- Ca₂Ni₆SnC (No. 166): N12 (remark: doubtful: it includes the strain energy of another functional's geometry) E_f -0.2 eV/atom
- Li₃Zn (No. 225): DFT-r2SCAN bulk elastic modulus 24 GPa
- Y3FeIn5 (P-62m): DFT-r2SCAN (remark: not the ground state; doubtful: the run may have ended in a false, metastable or unconverged electronic or spin state; without LO-TO splitting) ω_max(Γ) 180 1/cm
- ordered Cd₀.₅Zn₀.₅Se (No. 123): N12 C13 47.37 GPa, C33 105.1 GPa, C44 29.32 GPa, Voigt-Reuss-Hill Poisson ratio ν_VRH 0.311, polycrystalline longitudinal sound velocity 3.968 km/s, polycrystalline transverse sound velocity 2.079 km/s
- SbOBr (P4/nmm), +4.5% biaxial strain in the (001) plane: HSE12 CBM effective mass 0.34 m_e
- GaB₃N₂P₂, two-dimensional structure: DFT-PBEsol calculated smallest direct gap 1.999 eV
- CoCuAl₂ (No. 139), +1% axial strain in the [110] direction: PET-OMAD-S (machine-learned potential) elastic strain energy 0.275 meV per atom, uniaxial stress σ (positive in tension) 0.730 GPa
- SrAl2P2 (P63/mmc): DFT-r2SCAN C13 33.80 GPa, C33 139.6 GPa, C44 46.24 GPa, Voigt-Reuss-Hill Poisson ratio ν_VRH 0.212, polycrystalline longitudinal sound velocity 6.756 km/s, polycrystalline transverse sound velocity 4.083 km/s
- MnFeZrGe₂ (No. 119), +3% biaxial strain in (110), no Poisson relaxation: DFT-PBEsol average DOS within approximately ±0.2 eV of the Fermi level 0.720 states/eV per atom, spin polarization P close to the Fermi level -14.58 %, largest local spin magnetic moment μ_spin 2.478 μ_B, average in-plane normal stress (+ tensile, − compressive) 9.522 GPa
- C₄Cl₃CoO₄Ge (No. 146): PET-OMat-S+D3(BJ) (machine-learned potential) shear modulus (VRH average) 4.06 GPa, Young's modulus E in the Hill approximation 10.46 GPa, C11 13.45 GPa, C12 6.69 GPa, C13 2.84 GPa, C33 22.62 GPa
- Nb₃Ru₄Ti (No. 139): PET-OMat-S (machine-learned potential) (remark: without LO-TO splitting) ω_max(Γ) 268 1/cm
- PuAl3 (Pm-3m): MACE-MPA-0 (machine-learned potential) (remark: not the ground state) mean atomic volume 19 Å3/atom
- LiCdInSe₃ (No. 8), (010)-plane biaxial strain: +2%: DFT-r2SCAN CBM effective mass 0.18 m_e
- LiMnBi (No. 129): DFT-PBEsol (remark: not the ground state) magnetic moment 1.4 Bohr magnetons per atom
- Sr2RuAlO6 (Fm-3m): MACE-MPA-0 (machine-learned potential) (remark: not the ground state; without LO-TO splitting) ω_max(Γ) 733 1/cm
- Ni₂AuIn (No. 123): DFT (LDA) calculated E_gap 0.0 eV